Calculated properties

Within DFT-PBEsol, a neutral Cl interstitial in Sc7CoCl12 in R-3 (40-atom cell, from the pure elements) (remark: doubtful) is found to have a formation energy of -1.11 eV.